DFT results

crystal & symmetry & system & functional & remark & result \\
\hline
ordered Na0.5Rb0.5TaS2 & P-3m1, trigonal & - & TPSS & - & hole mass (harmonic mean over directions) 0.497 m_e \\
FeSnSi & I4/mmm, tetragonal & - & PET-OMat-S (machine-learned potential) & - & volume 15.8 Å³ per atom \\
ordered In0.25Ga0.25Al0.5Sb0.25As0.75 & Cm, monoclinic & - & mBEEF & - & electron effective mass 0.08 electron masses \\
CsK2Br3 & Immm, orthorhombic & at 2 GPa & GGA-PBEsol & - & lowest optical phonon at the zone centre (negative if imaginary) 37.35 cm⁻¹; mean electronic relative permittivity 2.800; long-wavelength refractive index (mean over directions) 1.673 \\
MnTiF6 & Fm-3m & +2% uniaxial strain along [111] & LAK & - & largest spin moment on one atom 4.615 μB \\
ordered Hf0.5Zr2.5N & C2, monoclinic & - & r²SCAN & - & formation energy -1.05 eV per atom \\
LaIn2SbTe6 & Pm, monoclinic & - & rVV10 & - & volume 37.8 Å³ per atom \\
ordered Sn0.1875Si0.3125Ge0.5 & R3m, rhombohedral & - & r²SCAN & - & formation energy 0.08 eV per atom \\
ScRhZn4 & F-43m & - & PET-OMAD-S (machine-learned potential) & - & volume 14.1 Å³ per atom \\
Cs2MgI3Cl & Immm, orthorhombic & - & PET-MAD-S 1.6 (machine-learned potential) & - & shear modulus (Hill average) 8.91 GPa; Young's modulus (Hill average) 22.36 GPa; Poisson's ratio (Hill average) 0.255; longitudinal speed of sound in a polycrystal 2.598 km/s; transverse speed of sound in a polycrystal 1.490 km/s; elastic Debye temperature 142.0 K \\
FeAlGe & P4/nmm, tetragonal & - & HSE & - & density of states within about 0.4 eV of the Fermi level 0.324 states/eV per atom \\
V2W3C2N3 & P-6m2 & - & MACE-MPA-0 (machine-learned potential) & - & formation energy -0.33 eV per atom \\
Sc3WRu4 & P4/mmm, tetragonal & - & GGA-PBEsol & - & formation energy -0.41 eV per atom \\
NaBVO4 & I-4 & - & HSE & - & density 2.897 g/cm³; mean distance to the nearest neighbour 1.640 Å; lattice constant a 4.817 Å; lattice constant c 7.348 Å; mean distance from the V site to its 4 nearest neighbours 1.776 Å \\
Cu4TiTe2S2 & Fmm2, orthorhombic & - & BLYP & - & electron effective mass 0.90 electron masses \\
Ta2PdSi2 & Immm, orthorhombic & - & DFT-LDA & - & density of states within about 0.2 eV of the Fermi level 0.290 states/eV per atom \\
Lu2O2Se & P-3m1, trigonal & - & r²SCAN & - & highest zone-centre vibration of the computed cell 528.8 cm⁻¹ \\
In3Ga2As2Bi3 & R3m, rhombohedral & - & AM05 & - & theoretical band gap 0.00 eV \\
Y2PtAg & Amm2, orthorhombic & - & BEEF-vdW & - & theoretical band gap 0.00 eV \\
ScIrCu6 & Fm-3m, cubic & - & PET-MAD-S 1.6 (machine-learned potential) & - & formation energy -0.08 eV per atom \\
RbIrS2 & R-3m, rhombohedral & at the lattice parameters of KIrS2 & DD-RSH-CAM & - & theoretical smallest direct gap 2.872 eV \\
ilmenite-type CdSnO3 & - & +0.75% [11-20] uniaxial strain & GGA-PBEsol & doubtful & static dielectric constant 12.9 \\
ordered Sc0.4Ga0.4Al0.2N & R3m, rhombohedral & - & GGA-PBEsol & - & formation energy -1.12 eV per atom \\
BaCaMgTe3 & Cmcm, orthorhombic & -3% (100) biaxial strain & PET-OMat-S (machine-learned potential) & - & volume 34.0 Å³ per atom \\